First-principles data

PBEsol run on InAgNi2 (space group P4/mmm, #123) (remark: without LO-TO splitting) finished: maximum zone-center phonon frequency (no LO-TO splitting) = 232 cm⁻¹
PBEsol run on SrMg2As2 (space group I4/mmm) finished: calculated direct band gap = 1.038 eV